Computed values

With transition-state theory on r2SCAN+rVV10, we obtain for (tert-butyl)phosphine adsorbed on a-SiO2 in the dried state (surface concentration of free OH: 1.4/nm²) with Si sites that are strained and exposed (1.45 nm² supercell, gas pressure 10 Pa) (remark: not checked against measurements; one patch of a glass that a learned potential made; the slab has a lower form) a log10 of the equilibrium fractional coverage by the intact molecule, ignoring reactions (250 °C) of -2.1.